Crystal & Space group & Case & Functional & Remark & Electronic density of states near the Fermi level (within about 0.2 eV) [states/eV per atom] \\
\hline
Au1 Cd1 Y4 Zn2 & Pmm2 & (100) in-plane biaxial strain of +2.25% & vdW-DF-cx & - & 0.906 \\
Sn3C2 & I-4m2 & - & DFT-LDA & doubtful & 0.359 \\